DFT results

Rb2ZnU3S8 (space group R3m) | r2SCAN+rVV10 shifted to the HSE06 gap | ordinary index no at 589 nm (E ⊥ c): 3.07 | index of refraction for c-polarized light (589 nm): 1.96
SeF (space group P1) | r2SCAN+rVV10 shifted to the HSE06 gap | 589 nm refractive index for polarization 27° off the c-axis: 2.11 | refractive index at 589 nm in a direction 26° from the b axis: 2.22 | RI at 589 nm (vibration direction 7° from a): 2.95
Nb2RuPdSn2 (space group I-42d) | r2SCAN shifted to the HSE06 gap | ordinary index no at 589 nm (E ⊥ c): 6.52 | index of refraction for c-polarized light (589 nm): 6.54
Li3CeY2Te6 (space group C2/m) | r2SCAN+rVV10 shifted to the HSE06 gap | refractive index along c* at a wavelength of 589 nm: 2.60 | refractive index na at 589 nm: 2.72 | refractive index for 589 nm light polarised parallel to the b-axis: 2.72
Ni3PtO2(BO3)2 (space group C2/m) | r2SCAN+U shifted to the HSE06 gap | RI at 589 nm (vibration direction 33° from a): 2.15 | refractive index for 589 nm light polarised parallel to the b-axis: 2.20 | 589 nm refractive index for polarization 33° off the c-axis: 2.30
Cs3InSe3 (space group C2/m) | r2SCAN+rVV10 shifted to the HSE06 gap | 589 nm refractive index for polarization 36° off the c-axis: 2.06 | refractive index for 589 nm light polarised parallel to the b-axis: 2.15 | RI at 589 nm (vibration direction 49° from a): 2.18
La4O4Te3 (space group Amm2) | r2SCAN shifted to the HSE06 gap | refractive index na at 589 nm: 2.82 | refractive index for 589 nm light polarised parallel to the b-axis: 2.66 | index of refraction for c-polarized light (589 nm): 2.60
YRuF6 (space group C2/m) | r2SCAN shifted to the HSE06 gap | RI at 589 nm (vibration direction 60° from a): 1.51 | 589 nm refractive index for polarization 25° off the c-axis: 1.52 | refractive index for 589 nm light polarised parallel to the b-axis: 1.52
CaPtH3 (space group C2/c) | r2SCAN shifted to the HSE06 gap | RI at 589 nm (vibration direction 5° from a): 3.18 | refractive index for 589 nm light polarised parallel to the b-axis: 3.44 | n(589 nm) nearly ⊥ ab: 3.79
Na2LaInF8 (space group Pmmm) | r2SCAN shifted to the HSE06 gap | refractive index na at 589 nm: 1.51 | refractive index for 589 nm light polarised parallel to the b-axis: 1.49 | index of refraction for c-polarized light (589 nm): 1.50
CsTi3O(PO4)(P2O7)2 (space group Cm) | r2SCAN shifted to the HSE06 gap | index of refraction for c-polarized light (589 nm): 1.76 | refractive index n at 589 nm for polarisation normal to (100): 1.79 | refractive index for 589 nm light polarised parallel to the b-axis: 1.81
Na4CaSi2Se6 (space group C2) | r2SCAN shifted to the HSE06 gap | index of refraction at 589 nm approximately perpendicular to the bc-plane: 2.22 | 589 nm refractive index for polarization 5° off the c-axis: 2.32 | refractive index for 589 nm light polarised parallel to the b-axis: 2.34